DFT results

Q: What does DFT-r2SCAN give for Cs2ScAgBr6 (Fm-3m)?
A: The directionally averaged hole effective mass (harmonic mean) is 0.715 m_0.

Task: estimate the DFT-r2SCAN result for Ag4Ge2S4TeSe (Cm) (+1% biaxial strain in the (001) plane).
Answer: directionally averaged hole effective mass (harmonic mean) 0.271 m_0, E_strain 1.022 meV per atom and avg. in-plane stress (+ = tension) 0.737 GPa

Q: What does SG4 give for C3H6CrN2O6 (P21/m) (-0.75% biaxial strain in the (001) plane) (remark: doubtful)?
A: The directionally averaged hole effective mass (harmonic mean) is 5.308 m_0.

Q: What does GLLB-SC give for trigonal GeSi5 (P-3m1, trigonal) (+1% uniaxial strain along [0001])?
A: The directionally averaged hole effective mass (harmonic mean) is 0.206 m_0.